First-principles data

When ZrAgAu2 [Pmmn] is calculated with r2SCAN meta-GGA, the density of electronic states at εF is 0.51 per eV per atom.
We ran r2SCAN meta-GGA on the La-Zn-Sn compound La2Zn3Sn6 [Cmcm] and found that its density of electronic states at εF is 0.24 per eV per atom.
We ran r2SCAN meta-GGA on the calcium cobalt silicide CaCoSi2 [P2_1/m] and found that its density of electronic states at εF is 0.31 per eV per atom.
When the Ba-Ca-Zn compound BaCa4Zn2 [Cmmm] is calculated with r2SCAN meta-GGA, the density of electronic states at εF is 0.93 per eV per atom.
When Sr2CuAsN [P21/m] is calculated with r2SCAN meta-GGA, the density of electronic states at εF is 0.41 per eV per atom.
We ran r2SCAN meta-GGA on Au5Sb [P-62m] and found that its density of electronic states at εF is 0.27 per eV per atom.
We ran r2SCAN meta-GGA on the Mg-In-Sn compound MgIn14Sn [Amm2] and found that its density of electronic states at εF is 0.41 per eV per atom.
When the rubidium strontium indium antimonide Rb2SrInSb2 [Ibam] is calculated with r²SCAN+rVV10, the density of electronic states at εF is 0.28 per eV per atom.
We ran r²SCAN+rVV10 on Ba3Au2 [R-3m] and found that its density of electronic states at εF is 0.40 per eV per atom.
When the Pa-Ni-Rh compound PaNiRh2 [P4/mmm] is calculated with r2SCAN meta-GGA, the density of electronic states at εF is 0.70 per eV per atom.
When Hf2BCl2 [R-3m] is calculated with r²SCAN+rVV10, the density of electronic states at εF is 0.20 per eV per atom.
When the Ti-Ru-Pt compound Ti3Ru2Pt [P4/mmm] is calculated with r2SCAN meta-GGA, the density of electronic states at εF is 0.80 per eV per atom.
We ran r2SCAN meta-GGA on the Ba-Ag-In compound BaAg9In4 [I4/mcm] and found that its density of electronic states at εF is 0.45 per eV per atom.
We ran r2SCAN meta-GGA on the Mg-Pd-Ag compound Mg5Pd2Ag [Pbam] and found that its density of electronic states at εF is 0.32 per eV per atom.
When the niobium nickel selenide Nb2NiSe5 [Cmcm] is calculated with r²SCAN+rVV10, the density of electronic states at εF is 0.20 per eV per atom.
When the Ba-Pd-In compound BaPd2In [Pmmn] is calculated with r2SCAN meta-GGA, the density of electronic states at εF is 0.34 per eV per atom.
We ran r2SCAN meta-GGA on the scandium indium carbide Sc2InC [R-3m] and found that its density of electronic states at εF is 0.27 per eV per atom.
We ran r2SCAN meta-GGA on the Cu-Zn-Al compound CuZnAl [Pnma] and found that its density of electronic states at εF is 0.28 per eV per atom.
We ran r2SCAN meta-GGA on the Fe-Co-Ni compound Fe8Co2Ni [C2/m] and found that its density of electronic states at εF is 0.48 per eV per atom.
We ran r2SCAN meta-GGA on the dysprosium iron carbide Dy2FeC4 [Ibam] and found that its density of electronic states at εF is 0.034 per eV per atom.
We ran r2SCAN meta-GGA on the lanthanum iridium germanide La4Ir4Ge3 [C2/c] and found that its density of electronic states at εF is 0.31 per eV per atom.
We ran r2SCAN meta-GGA on the Ba-Pt-Zn compound BaPtZn2 [Cmcm] and found that its density of electronic states at εF is 0.44 per eV per atom.
When the Gd-Hg compound GdHg [Pm-3m] is calculated with r2SCAN meta-GGA, the density of electronic states at εF is 0.66 per eV per atom.
We ran r2SCAN meta-GGA on YAu4Zn2 [I4/mmm] and found that its density of electronic states at εF is 0.41 per eV per atom.